Simulation summary

4H-silicon carbide, titanium dopant on a silicon site neighboring nitrogen in an interstitial position, 4H polytype, charge 0, Cs symmetry, local vibrational mode: the 2nd highest of 2, mostly of atoms other than the defect's N, in a phonon gap
functional: r2SCAN
kinetic energy distribution (KED) fraction for one carbon atom 1.34 Å from the defect's nitrogen: 0.54
kinetic energy distribution (KED) fraction for one titanium atom 1.93 Å from the defect's nitrogen: 0.08
fractional contribution of a nearby silicon atom to the kinetic energy of the mode (greater of 2 such contributions): 0.07
fraction of the mode's kinetic energy localized on the defect's N atom: 0.07
fractional contribution of a nearby silicon atom to the kinetic energy of the mode (lesser of 2 such contributions): 0.07

bare Ti(0001), Cl atom (in Cl4Mo; bonded to Mo, and to 2 Ti of the surface) of the adsorbed product of the step MoCl5 → MoCl4* + Cl*, coverage 0.84 per nm²
functional: r²SCAN+rVV10
remark: the product may have lower forms
d(Cl–Mo): 2.51 Å
closest Cl–Ti contact distance to the surface: 2.50 Å
longest Cl–Ti bond length to the surface: 2.60 Å
z − z(top heavy atom of the adsorbate-free surface): 2.2 Å

the gas-phase dissociative ionization e⁻ + V(O)Et3 → V(O)Et2⁺ + C2H5 + 2 e⁻
functional: PBE0-D3(BJ)//ωB97X-D3(BJ)
remark: not checked against measurements
0 K thermochemical threshold energy: 8.96 eV

clean amorphous Al2O3 surface, etch step *OH + *OH → *O + H2O(g) (H2O forming from OH and a neighbouring OH; once the site has reacted with 2 HF), at a site with one O that starts bonded to H at 0.97, Al at 1.86 and Al at 1.87 Å, whose 0.97 Å bond breaks, 1.11 nm² cell
functional: HSE06-D3(BJ)//r²SCAN+rVV10
remark: not checked against measurements; includes a rearrangement after desorption; one patch of a glass that a learned potential made
desorption energy of the gas-phase product: 0.45 eV

wurtzite AlN alloyed with Mg and Si at 16.7% and 16.7% of the cation sites, respectively, (0001) layer under equibiaxial strain of -2%, one Al32Mg8Si8N48 special quasi-random cell, domain-wall-free polarity inversion through the h-BN-like layered structure
functional: r²SCAN+rVV10
remark: this method missed its lab check; real films switch at far lower fields
ideal coercive field from the steepest point of the switching energy profile, forward: 46.9 MV/cm
ideal coercive field from the steepest point of the switching energy profile, backward: 48.1 MV/cm

aqueous ligand substitution [Ir(H2O)6]³⁺ + C2H7NO → [Ir(C2H7NO)(H2O)4]³⁺ + 2 H2O, ligand, in any protonation state: ethanolamine
functional: ωB97M-V/SMD//B3LYP-D4 with 12 explicit outer waters plus a DLPNO-CCSD(T) correction found without them
remark: the same calculation in ωB97M-V/SMD missed its lab check; the method's mean absolute error on like measurements is 2.3 log units
base-10 logarithm of the binding constant K at 25 °C: 14.2

clean (-111)-oriented monoclinic HfO2 surface, O atom (in ClOS; bonded to S, and to Hf of the surface) of reacted SOCl2 (split into ClOS (on Hf and O) and Cl (on Hf)), areal coverage of 0.76 per square nanometer
functional: HSE06 ΔSCF on r²SCAN+rVV10 geometries
remark: not checked against measurements; other products may be lower
chemical shift ΔEb of the oxygen 1s binding energy relative to oxygen bonded to sulfur in SOCl2 vapour: -1.16 eV

zirconium disilicide (ZrSi2) (space group Cmcm), interstitial fluorine (F(i)) diffusion, HF/H2 atmosphere with 1 bar of each gas, along the fastest direction [100], extrapolated from the dilute regime assuming no compound forms
functional: PBEsol + harmonic transition-state theory on rescaled r²SCAN geometries and vibrations
remark: not checked against measurements
log₁₀ of the permeability Φ (atoms m⁻¹ s⁻¹) at 100 °C: -18.6
log₁₀ of the permeability Φ (atoms m⁻¹ s⁻¹) at 400 °C: -2.3
log₁₀ of the permeability Φ (atoms m⁻¹ s⁻¹) at 800 °C: 5.3